Simulation summary

| crystal | symmetry | system | method | remark | result |
|---|---|---|---|---|---|
| rhombohedral AlRu4Hf3 | R-3m, rhombohedral | tungsten at the hafnium position (14-fold site), 1 in 12 | DFT-r2SCAN | - | density of states within about 0.4 eV of the Fermi level 0.281 states/eV per atom |
| hexagonal Ag3Pt2Y3 | P-62m, hexagonal | - | DFT-r2SCAN | - | density of states within about 0.4 eV of the Fermi level 0.550 states/eV per atom |
| tetragonal InRu3Ta2 | P4/mmm, tetragonal | neutral indium-site vacancy, 24-atom cell | DFT-PBEsol | - | density of states within about 0.4 eV of the Fermi level 0.557 states/eV per atom |
| cubic W4NbZr | F-43m, cubic | neutral niobium antisite on the tungsten site, 24-atom cell | DFT-r2SCAN | - | density of states within about 0.4 eV of the Fermi level 0.476 states/eV per atom |
| V2O3 | R-3 | Ti substituting for V (site 2 of 3), 6.25% Ti | TM | doubtful: the cells may be in different spin or electronic states, so their differences needn't come from the stated change | density of states within about 0.4 eV of the Fermi level 0.568 states/eV per atom; spin polarisation near the Fermi level 38.29 %; net spin moment of the cell 14.69 μB |
| monoclinic ordered Hf1.5Ti0.5VTa2C5 | Pm, monoclinic | - | DFT-r2SCAN | - | density of states within about 0.4 eV of the Fermi level 0.303 states/eV per atom; energy of mixing from Ti2VTa2C5 and Hf2VTa2C5 in the R3m structure 5.277 meV/atom |
| rhombohedral CoPtO2 | R-3m, rhombohedral | tantalum at the platinum position, 1 in 7 | AM05+U | - | density of states within about 0.4 eV of the Fermi level 0.421 states/eV per atom |
| tetragonal GaCo2Zr5 | I4/mcm, tetragonal | aluminum at the gallium position, 1 in 4 | MS-PBEl | - | density of states within about 0.4 eV of the Fermi level 1.128 states/eV per atom |
| tetragonal Sn4InPd3La2 | P-4m2, tetragonal | neutral native indium interstitial, 30-atom cell | DFT-HSE06 | - | density of states within about 0.4 eV of the Fermi level 0.335 states/eV per atom |
| tetragonal Ga4Pt4Ca3 | I-42m, tetragonal | - | SG4 | - | density of states within about 0.4 eV of the Fermi level 0.336 states/eV per atom |
| tetragonal Zn2Co2Cr | I4/mmm, tetragonal | neutral chromium-site vacancy, 25-atom cell | DFT-r2SCAN | - | density of states within about 0.4 eV of the Fermi level 0.766 states/eV per atom |
| tetragonal InPd5Ge | P4/mmm, tetragonal | gold at the palladium position (12-fold site), 1 in 20 | DFT-r2SCAN | - | density of states within about 0.4 eV of the Fermi level 0.275 states/eV per atom |
| tetragonal Al2NiCoIr2Zr2 | P-4m2, tetragonal | - | DFT-r2SCAN | - | density of states within about 0.4 eV of the Fermi level 0.447 states/eV per atom; spin polarisation near the Fermi level 27.32 %; largest spin moment on one atom 1.441 μB |
| tetragonal AlFe3 | P4/mmm, tetragonal | molybdenum at the iron position (next to 4 Al and 10 Fe), 1 in 24 | DFT-PBEsol | - | density of states within about 0.4 eV of the Fermi level 1.124 states/eV per atom; spin polarisation near the Fermi level 6.61 %; net spin moment of the cell 31.93 μB; largest spin moment on one atom 2.163 μB |
| NbRh3 | Pm-3m | - | WC | - | density of states within about 0.4 eV of the Fermi level 0.627 states/eV per atom |
| BaPd2AsBi | Fmmm | - | DFT-r2SCAN | - | density of states within about 0.4 eV of the Fermi level 0.422 states/eV per atom |
| triclinic ordered Hf1.25Zr0.25Ti0.5N | P1, triclinic | neutral hafnium-site vacancy (site 4 of 4), 36-atom cell | DFT-HSE06 | - | density of states within about 0.4 eV of the Fermi level 0.377 states/eV per atom |
| hexagonal Hf2S | P63/mmc, hexagonal | molybdenum at the hafnium position, 1 in 16 | rMS-RPBEl | - | density of states within about 0.4 eV of the Fermi level 0.543 states/eV per atom |
| Ru2B3 | P63/mmc | Pd substituting for Ru, 3.57% Pd | HISS | - | density of states within about 0.4 eV of the Fermi level 0.129 states/eV per atom |
| tetragonal CuHf2As4 | P-4m2, tetragonal | neutral arsenic antisite on the copper site, 28-atom cell | optPBE-vdW | - | density of states within about 0.4 eV of the Fermi level 0.344 states/eV per atom |
| AuCu7Sn8 | P2/m | - | r2SCAN+D3(BJ)+SOC | - | density of states within about 0.4 eV of the Fermi level 0.315 states/eV per atom |
| orthorhombic Ni5Ir3 | Cmmm, orthorhombic | neutral iridium-site vacancy (next to 2 Ir and 10 Ni), 32-atom cell | MS0 | - | density of states within about 0.4 eV of the Fermi level 1.315 states/eV per atom |
| Ti4GaN2 | Cmcm | Cd substituting for Ga, 1 in 6 | DFT-PBEsol | - | density of states within about 0.4 eV of the Fermi level 0.458 states/eV per atom |
| PdF2-type CoF2 | - | neutral cobalt-site vacancy, 24-atom cell | BLYP | not the ground state | density of states within about 0.4 eV of the Fermi level 0.892 states/eV per atom; spin polarisation near the Fermi level -96.68 %; net spin moment of the cell 23 μB; largest spin moment on one atom 2.836 μB |
| Zr2MoCu | Fm-3m | - | DFT-HSE06 | - | density of states within about 0.4 eV of the Fermi level 0.576 states/eV per atom |
| rhombohedral Ga4Mn | R-3m, rhombohedral | titanium at the gallium position, 1 in 24 | DFT-HSE06 | - | density of states within about 0.4 eV of the Fermi level 0.231 states/eV per atom; spin polarisation near the Fermi level 2.15 %; net spin moment of the cell 1.74 μB; largest spin moment on one atom 2.687 μB |
| trigonal Bi2AgPt | P-3m1, trigonal | silicon at the bismuth position, 1 in 18 | GAM | - | density of states within about 0.4 eV of the Fermi level 0.359 states/eV per atom |
| TaAl2 | Pnma | Ti substituting for Ta, 1 in 8 | r2SCAN+rVV10 | - | density of states within about 0.4 eV of the Fermi level 0.367 states/eV per atom |
| In8N3As5 | I-4m2 | Se substituting for As (site 1 of 2), 1 in 10 | DFT-r2SCAN | - | density of states within about 0.4 eV of the Fermi level 0.095 states/eV per atom |
| Y4Ni2Ru2Ga | Cm | - | mBEEF | - | density of states within about 0.4 eV of the Fermi level 0.690 states/eV per atom |
| tetragonal PtCrMo2N | P4/mmm, tetragonal | neutral chromium-site vacancy, 30-atom cell | DFT-r2SCAN | doubtful | density of states within about 0.4 eV of the Fermi level 0.736 states/eV per atom; spin polarisation near the Fermi level -2.89 %; net spin moment of the cell 3.976 μB; largest spin moment on one atom 2.370 μB |
| Nb3CN2 | P21 | - | TASK | - | density of states within about 0.4 eV of the Fermi level 0.320 states/eV per atom |